First-principles data

With harmonic transition-state theory on rev-vdW-DF2, we obtain for SiH₄(ads) → SiH₃(ads) + H(ads) on Mo(110) at a F precoverage of 10.7 nm⁻² (1.12 nm² of surface per periodic cell) (remark: this method missed its lab check on clean surfaces' barriers; the layer rearranges into a higher form than its reference, and a lower one may exist; an adsorbed state may be short-lived; the layer has a lower arrangement that the search missed) a log10(k_rev/s⁻¹) at 300 °C, per site at unit coverages of 3.8. Calculations on SiBr₃CH₃(ads) → SiBr₃(ads) + CH₃(ads) on NbSi₂(101̄2) with Si termination with harmonic transition-state theory on RPBE//rev-vdW-DF2 (remark: only an estimate, as no saddle converged; further bonds break past the saddle) yield a log10(k_rev/s⁻¹) at 300 °C, per site at unit coverages of -6.0 and a log10 of the reactive sticking coefficient at 300 °C of -23.5. With harmonic transition-state theory on RPBE//rev-vdW-DF2, we obtain for the reaction SiCl3N(CH3)2* → N(CH3)2* + SiCl3* on Si-terminated Mo5Si3(110) (remark: only an estimate, as no saddle converged; further bonds break past the saddle) a log10(k_rev/s⁻¹) at 300 °C, per site at unit coverages of -1.9 and a log10 of the reactive sticking coefficient at 300 °C of -18.7. Calculations on NH₂* → NH* + H* over Ru(0001) with a NH precoverage of 5.9 per nm² (1.02 nm² of surface per periodic cell) with harmonic transition-state theory on RPBE//rev-vdW-DF2 (remark: counts from the reactant's rearranged layer) yield a log10(k_rev/s⁻¹) at 300 °C, per site at unit coverages of 1.2. Calculations on the reaction Ti(CH₃)Cl₃* + SiI₃* → Ti(CH₃)Cl₂* + SiClI₃* on the Si-terminated C54-TiSi₂(111) surface with harmonic transition-state theory on optB88-vdW//rev-vdW-DF2 (remark: the same calculation in rev-vdW-DF2 missed its lab check on barriers; a pose that displaces a surface atom is lower; close to its periodic image, so may depend on the cell's size; further bonds break past the saddle) yield a log10(k_rev/s⁻¹) at 300 °C, per site at unit coverages of 13.1. Calculations on CH₂(ads) → CH(ads) + H(ads) on Ir(111) at an I precoverage of 5.8 nm⁻² (1.03 nm² of surface per periodic cell) with harmonic transition-state theory on RPBE//rev-vdW-DF2 (remark: the saddle is mainly another motion than the bond's breaking) yield a log10(k_rev/s⁻¹) at 300 °C, per site at unit coverages of 6.0. Calculations on the reaction CH3C* → CH3* + C* on Si-terminated tetragonal MoSi2(112) with harmonic transition-state theory on optB88-vdW//rev-vdW-DF2 (remark: the same calculation in rev-vdW-DF2 missed its lab check on barriers; the surface itself rearranges) yield a log10(k_rev/s⁻¹) at 300 °C, per site at unit coverages of -3.7. Calculations on the reaction SiIOCH(CH2N(CH3)2)(CH3)* → dmap* + SiI* on Ni-terminated δ-Ni2Si(100) (axes b < a < c) (dmap: 1-dimethylamino-2-propoxide) with harmonic transition-state theory on RPBE//rev-vdW-DF2 (remark: a bond is so stretched that an adsorbate may be little more than its pieces; further bonds break past the saddle) yield a log10(k_rev/s⁻¹) at 300 °C, per site at unit coverages of 6.0. With harmonic transition-state theory on RPBE//rev-vdW-DF2, we obtain for *CoH(PF₃)₄ → *Co(PF₃)₄ + *H on the Al/Co-terminated CoAl(110) facet a log10(k_rev/s⁻¹) at 300 °C, per site at unit coverages of 6.7 and a log10 of the reactive sticking coefficient at 300 °C of -13.5. With harmonic transition-state theory on r2SCAN+rVV10//rev-vdW-DF2, we obtain for the reaction H2O* + O* → 2 OH* on Sc/Si-terminated ScSi(010) (axes c < a < b) (remark: the same calculation in rev-vdW-DF2 missed its lab check on barriers) a log10(k_rev/s⁻¹) at 300 °C, per site at unit coverages of 2.4. Calculations on the reaction Cu(P(CH3)3)(acac)* → Cu(acac)* + P(CH3)3* on Al-terminated θ-CuAl2(001) (acac: acetylacetonate) with harmonic transition-state theory on optB88-vdW//rev-vdW-DF2 (remark: the same calculation in rev-vdW-DF2 missed its lab check on barriers; the surface itself rearranges; the barrier may be far too high, as the path may not begin at the reactant's lowest pose) yield a log10(k_rev/s⁻¹) at 300 °C, per site at unit coverages of 7.6. With harmonic transition-state theory on RPBE//rev-vdW-DF2, we obtain for the reaction Zn(C2H5)(acac)* → Zn(acac)* + C2H5* on Ni(111) (acac: acetylacetonate) (remark: no saddle, as the path falls straight to the products) a log10(k_rev/s⁻¹) at 300 °C, per site at unit coverages of -0.4 and a log10 of the reactive sticking coefficient at 300 °C of -15.9. Calculations on SiH₃Br* → SiH₂Br* + H* on the Si-terminated TaSi₂(101̄2) surface with harmonic transition-state theory on RPBE//rev-vdW-DF2 (remark: it probably has a faster way to split) yield a log10(k_rev/s⁻¹) at 300 °C, per site at unit coverages of -0.3 and a log10 of the reactive sticking coefficient at 300 °C of -12.2. With harmonic transition-state theory on RPBE//rev-vdW-DF2, we obtain for the reaction ScCl* → Sc* + Cl* on Al/Sc-terminated Al3Sc(111) precovered with 12.1 N per nm² (1.16 nm² of surface per periodic cell) (remark: the surface itself rearranges; the layer rearranges into a higher form than its reference, and a lower one may exist; the layer rearranges into a lower form than its reference; the layer has a lower arrangement that the search missed; the barrier may be too high, as the path starts above the reactants' lowest state; may include a further rebuilding of the surface) a log10(k_rev/s⁻¹) at 300 °C, per site at unit coverages of 3.1. With harmonic transition-state theory on RPBE//rev-vdW-DF2, we obtain for CH₃CH₂CH₂CH₃* → CH₃CH₂CH₂CH₂* + H* on the Al-terminated RuAl(100) surface a log10(k_rev/s⁻¹) at 300 °C, per site at unit coverages of -0.2 and a log10 of the reactive sticking coefficient at 300 °C of -19.3. With harmonic transition-state theory on optB88-vdW//rev-vdW-DF2, we obtain for Mo(NH₂)(ad) → Mo(NH)(ad) + H(ad) on β-Mo₂N(001) (Mo/N-terminated) (remark: the same calculation in rev-vdW-DF2 missed its lab check on barriers; the program warned about an electronic state) a log10(k_rev/s⁻¹) at 300 °C, per site at unit coverages of 2.3. Calculations on the elementary step OH* → H* + O* on the Si-terminated (011) facet of PtSi (indexed in the cell with b < a < c) with harmonic transition-state theory on r2SCAN+rVV10//rev-vdW-DF2 (remark: the same calculation in rev-vdW-DF2 missed its lab check on barriers; the surface itself rearranges) yield a log10(k_rev/s⁻¹) at 300 °C, per site at unit coverages of 2.0. Calculations on the reaction SiH2Cl* → SiHCl* + H* on Rh(211) with harmonic transition-state theory on RPBE//rev-vdW-DF2 yield a log10(k_rev/s⁻¹) at 300 °C, per site at unit coverages of 10.1. With harmonic transition-state theory on RPBE//rev-vdW-DF2, we obtain for the step Ti(CH₃)Br₃* + H* → TiBr₃* + CH₄* on the Al-terminated γ-TiAl(110) surface (remark: may include the slab's own magnetism; a much lower path may exist) a log10(k_rev/s⁻¹) at 300 °C, per site at unit coverages of -3.5. Calculations on the decomposition of surface-bound AlH₃I to surface-bound AlH₂I and hydrogen adatom on Cu(111) with harmonic transition-state theory on r2SCAN+rVV10//rev-vdW-DF2 (remark: the same calculation in rev-vdW-DF2 missed its lab check on barriers; the path may not begin at the reactant's pose; the saddle is mainly another motion than the bond's breaking) yield a log10(k_rev/s⁻¹) at 300 °C, per site at unit coverages of 10.3. Calculations on SiHI₃* → SiHI₂* + I* on the Ni/Si-terminated NiSi(010) surface (lattice parameters b < a < c) with harmonic transition-state theory on r2SCAN+rVV10//rev-vdW-DF2 (remark: the same calculation in rev-vdW-DF2 missed its lab check on barriers; a bond is so stretched that an adsorbate may be little more than its pieces; a reactant or product has no intact minimum) yield a log10(k_rev/s⁻¹) at 300 °C, per site at unit coverages of 11.1. With harmonic transition-state theory on RPBE//rev-vdW-DF2, we obtain for SiFI₃* → SiFI₂* + I* on the Si-terminated NiSi₂(111) surface (remark: the saddle is mainly another motion than the bond's breaking) a log10(k_rev/s⁻¹) at 300 °C, per site at unit coverages of -0.5 and a log10 of the reactive sticking coefficient at 300 °C of -11.5. With harmonic transition-state theory on optB88-vdW//rev-vdW-DF2, we obtain for the reaction Ti(cyclo[CCHCHCHCH])(CH3)2(Cp)* → Ti(CH3)2(Cp)* + cyclo[CCHCHCHCH]* on N/Ti-terminated TiN(100) (remark: the same calculation in rev-vdW-DF2 missed its lab check on barriers; a lower minimum than the products' lies just after the saddle; only an estimate, as no saddle converged) a log10(k_rev/s⁻¹) at 300 °C, per site at unit coverages of 8.1. Calculations on Ti(C₂H₄)Br₃(ads) → TiBr₃(ads) + C₂H₄(ads) on Al₃Ti(110) with Al termination with harmonic transition-state theory on rev-vdW-DF2 (remark: this method missed its lab check on barriers; the program warned about an electronic state) yield a log10(k_rev/s⁻¹) at 300 °C, per site at unit coverages of 11.6.